Computed values

unimolecular rate theory on ωB97M(2)//PBE0-D3(BJ) predicts that gaseous Ti(CH3CH(CH3)O)4 (10 Pa diluted in 100 Pa N$_{2}$) (remark: the same calculation in ωB97M-V missed its lab check on main-group rates) has a log10 of the total unimolecular decomposition rate constant in s⁻¹ at 100 °C, one-step channels of -13.6, a log10 of the total unimolecular decomposition rate constant in s⁻¹ at 200 °C, one-step channels of -7.8, a log10 of the total unimolecular decomposition rate constant in s⁻¹ at 300 °C, one-step channels of -4.0, a log10 of the total unimolecular decomposition rate constant in s⁻¹ at 400 °C, one-step channels of -1.3 and a T at which k$_{uni}$,tot = 0.01 s⁻¹ (one-step decomposition) of 370 °C.
rev-vdW-DF2 gives adsorbed 1,3-C6H8 (cyclohexadiene) on Cu(111) (chd: 1,3-cyclohexadiene) a change in zero-point energy upon adsorption of -0.01 eV, a net charge of the adsorbed species by Bader analysis of -0.01 e, a work function change upon adsorption at one adsorbate per 0.9 nm² of -1.01 eV and an upper end of the adsorbate's harmonic vibrational spectrum of 3083 cm^-1.
HSE06 gives polar orthorhombic (Pca21) ZrO$_{2}$ with Sc on 6.25% of the cation sites and Nb on 6.25% of the cation sites (zero external stress, random alloy modelled by one Zr$_{28}$Sc$_{2}$Nb$_{2}$O$_{64}$ SQS) (remark: not checked against measurements) a mean optical dielectric constant of 4.74.
RPBE + dilute-defect thermodynamics predicts that Ta on Al's site in Al3Ta [I4/mmm] (site of multiplicity 4 and symmetry -4m2, D022 structure) (remark: not checked against measurements) has an effective defect formation energy E$_{f}$,eff from the local Arrhenius slope of concentration at 300 °C, stoichiometric compound of 1.52 eV, an apparent defect formation energy at 300 °C, 0.2 at.% excess Al of 3.07 eV and an apparent defect formation energy at 300 °C, 0.2 at.% excess Ta of 0.36 eV.
r2SCAN+SOC + Boltzmann transport with a constant mean free path predicts that LaPdSb$_{2}$ [P4/nmm] (r2SCAN-optimized geometry) (remark: the same calculation in r2SCAN missed its lab check; without dispersion, so weakly bound layers or chains may lie too far apart; the mean Hall coefficient's sign depends on the scattering that is assumed; so anisotropic that a polycrystal's value can lie far from the mean) has an ordinary Hall coefficient for B ∥ a and ω$_{cτ}$ ≪ 1 at 295 K (R$_{H}$ < 0 for electrons) of 2.92 ×10⁻¹⁰ m³/C, an initial slope dρ_H/dB of the ordinary Hall resistivity at 295 K for B ∥ c (negative if electron-like) of 2.10 ×10⁻¹⁰ m³/C and an ordinary ⟨R$_{H}$⟩ (295 K, B → 0, orientation average) of 2.64 ×10⁻¹⁰ m³/C.
CCSD(T)//ωB97X-D3(BJ) gives the gas-phase dissociative electron attachment e⁻ + Si2H4 → Si2H3 + H⁻ (parent molecule: disilene) (remark: not checked against measurements) a reaction threshold energy from thermochemistry at 0 K of 2.72 eV.
HSE06 on r2SCAN geometries gives an O atom (bonded to 1 In, 1 Ga and 1 Zn; 3.72 Å from the defect) at interstitial H (charge +1; as a hydroxyl; nearest metals Ga at 2.4 Å, Ga at 2.6 Å, In at 2.7 Å, In at 2.8 Å and In at 2.8 Å) in InGaZnO$_{4}$ in the amorphous state (remark: such values missed their lab check; a learned potential made the glass) a ¹⁷O QCC (C_Q) of 4.78 MHz.
r2SCAN on HSE06 geometries predicts that a substitutional Cu impurity at the Zn site in wurtzite ZnO (charge 0, spin 1/2, about Cs symmetry, nucleus: O with 3 Zn at 1.96 to 1.97 Å and 1 Cu at 2.01 Å, 2.01 Å from the atom with the most spin) (remark: its structure isn't quite that of the measured centre) has a ¹⁷O quadrupolar coupling constant C$_{Q}$ of 0.75 MHz and an integrated spin magnetization in the atom's Voronoi volume of 0.032 electrons.